DFT results

1. SnKH(010) (space group P21/m, No. 11), d_slab = 13.7 Å: sX-LDA calculated VBM–CBM gap 0.39 eV
2. Ti5Ru6As, (001) film, about 13 Å thick (on the ordered crystal's own axes), with V for the outermost Ti: DFT (PBEsol) calculated VBM–CBM gap 0.00 eV
3. CuTi2 (space group Fmmm, No. 69): r2SCAN meta-GGA calculated VBM–CBM gap 0.00 eV
4. SnPd2Ca(100) (space group Pna21, No. 33), d_slab = 11.2 Å: r2SCAN meta-GGA calculated VBM–CBM gap 0.00 eV
5. Ir4Sc5Mg (space group P4/mmm, No. 123): DFT-LDA calculated VBM–CBM gap 0.00 eV
6. Y3Au2Zn (space group P4/mmm), (110) surface, 7.5 Å film: HSE06 hybrid DFT calculated VBM–CBM gap 0.00 eV
7. SnCd2Zn4O8 (space group I4/mmm, No. 139): HSEsol calculated VBM–CBM gap 1.34 eV
8. naquite (FeSi), (001) surface plane, d_slab = 8.8 Å: WC calculated VBM–CBM gap 0.00 eV [observed: bulk FeSi (B20, P213): band gap 0.05 eV (at low temperature, approximate)]
9. Zn3Ag4Zr2 (space group Fmmm, No. 69): r2SCAN meta-GGA calculated VBM–CBM gap 0.00 eV
10. AcBr2I (space group Cmcm, No. 63): r2SCAN meta-GGA calculated VBM–CBM gap 3.34 eV
11. H2MnOCl2 (space group Pnma, No. 62): r2SCAN meta-GGA calculated VBM–CBM gap 3.06 eV
12. InAgMg2Se4 (space group Cm, No. 8): OFR2 calculated VBM–CBM gap 0.33 eV
13. Ni2Zr3Si4 (space group C2/m, No. 12): HSE12s calculated VBM–CBM gap 0.00 eV
14. RuNbGe(11-20) (space group P-6m2, No. 187), d_slab = 6.4 Å: HSE06 hybrid DFT calculated VBM–CBM gap 0.00 eV
15. Sr3SeTeS (space group C2/m, No. 12): DD-PBE0 calculated VBM–CBM gap 3.01 eV
16. Ti6N2O (space group P-31m), (10-10) surface, 4.5 Å film: PBEsol+DMFT calculated VBM–CBM gap 0.00 eV
17. NbTaTi2O8 (space group Immm, No. 71): r2SCAN meta-GGA calculated VBM–CBM gap 0.00 eV
18. Cu3RuY4(110) (space group P4/mmm, No. 123), d_slab = 7.2 Å: r2SCAN meta-GGA calculated VBM–CBM gap 0.00 eV
19. Al5P3As2 (space group C2), (100) surface, 17.6 Å film: HISS calculated VBM–CBM gap 1.20 eV
20. Li12TaBi3O16 (space group R3m): PBEsol0 calculated VBM–CBM gap 4.07 eV
21. Mo2WSi6(001) (space group Fmmm, No. 69), d_slab = 13.6 Å: HSE12+SOC calculated VBM–CBM gap 0.00 eV
22. CrB-type GaLa: MS-PBEl calculated VBM–CBM gap 0.00 eV
23. YScAgHg3 (space group P1): GAM calculated VBM–CBM gap 0.00 eV
24. InTiHf3(001) (space group Cmcm, No. 63), d_slab = 8.7 Å: GAM calculated VBM–CBM gap 0.00 eV
25. TiZr2Si2(100) (space group P4/mbm, No. 127), d_slab = 13.6 Å: HISS calculated VBM–CBM gap 0.00 eV
26. Y4As2SbBi (space group P2/m, No. 10): HSE06 hybrid DFT calculated VBM–CBM gap 0.00 eV
27. In2TeSe (space group P-3m1), sheet, 2 layers: GW (G0W0 from r²SCAN) calculated VBM–CBM gap 1.99 eV
28. In2STe2 (space group Imm2), (100) surface, 4.4 Å film: r2SCAN meta-GGA calculated VBM–CBM gap 1.96 eV
29. ZnMg2O3(100) (space group P4/nmm, No. 129), d_slab = 9.0 Å: PBEsol+D3(BJ) calculated VBM–CBM gap 1.13 eV
30. double perovskite CrCa2SbO6: HSE06 hybrid DFT calculated VBM–CBM gap 3.58 eV
31. PbZnAsSb (space group I212121, No. 24): r2SCAN meta-GGA calculated VBM–CBM gap 0.00 eV
32. Ge6SiC(010) (space group Cm, No. 8), d_slab = 7.5 Å: HSE06 hybrid DFT calculated VBM–CBM gap 0.48 eV